Simulation summary

## Ru(0001), with a quarter layer of O in hcp hollows (2×2), surface Ru atom (bonded to H and 9 Ru, and to Si of the adsorbate; 1.1 Å below the adsorbate-free surface's top heavy atom) beside reacted SiH2(NMe2)2 (split into C4H12N2Si (on O and Ru) and 2 × H (on Ru)), coverage 0.99 per nm²
r2SCAN+rVV10 results
remark: other products may be lower
bond length Ru-H: 1.63 Å
shortest bond length Ru-Ru: 2.61 Å
longest bond length Ru-Ru: 2.75 Å
bond length Ru-Si (to the adsorbate): 2.45 Å